First-principles data

| Compound | Space group | Case | Theory | Remark | Result |
|---|---|---|---|---|---|
| PdRu₆Sn₄ | P3m1 | pressurized to 3 GPa | DFT (PBEsol) | - | net magnetic moment μ 0.1 μ_B/atom |
| C₁₀H₂₄Cu₂N₄O₈ | P-1 | pressurized to 4 GPa | rVV10 | not the ground state; doubtful | lowest optical phonon frequency at Γ (imaginary shown as negative) 78.91 cm-1 |
| orthorhombic KCNS | - | under uniaxial strain of +2% in the [100] direction | SCAN | doubtful | effective mass of electrons 0.86 m_0 |
| hcp Al | P6₃/mmc | [0001]–[11-20] shear strain: +5.4% | BEEF-vdW | - | DOS within ~0.2 eV of EF 0.422 states/eV per atom; mean Fermi speed 14.30 10⁵ m/s |